Computed values

| crystal | space group | functional | remark | ΔE_mix vs. Imma Ca3SiO and Imma Ca3SiS [meV/atom] |
|---|---|---|---|---|
| monoclinic Ca6Si2SO | No. 12 | r²SCAN | doubtful: the cell and its end members may not have kept one structure | 38.80 |